According to r²SCAN on HSE06 geometries, a substitutional Ta impurity (Ta_Si) in c-elemental silicon (charge 0, spin 1/2, about D2d symmetry, nucleus: Si with 4 Si at 2.35 to 2.36 Å, 5.98 Å from the atom with the most spin, mean of 8 alike) has a net unpaired spin inside the atomic Voronoi polyhedron of 0.004 electrons.
At the r²SCAN on HSE06 geometries level, an O interstitial (O_i) in 4H-carborundum (4H polytype, charge +1, spin 1/2, about Cs symmetry, nucleus: C with 4 Si at 1.87 to 1.90 Å, 3.01 Å from the atom with the most spin, mean of 2 alike) shows a net unpaired spin inside the atomic Voronoi polyhedron of 0.025 electrons.